Computed values

Q: What does r2SCAN+rVV10 give for the band of the Hf-O stretch of O bonded to C and Hf (the lower in wavenumber of 2 such; one mode per cell) at the reacting site after the step O-H* + Hf(OEt)4 → O-Hf(OEt)3* + EtOH on α-cristobalite SiO2(101) surface with 4.9 single silanol groups per nm² (1.6 nm² surface cell) (remark: such values missed their lab check in r2SCAN+rVV10; the product may have lower forms)?
A: The harmonic vibrational wavenumber ν̃ is 517 cm^-1 and the harmonic vibrational frequency upon H-to-D isotopic substitution is 492 cm^-1.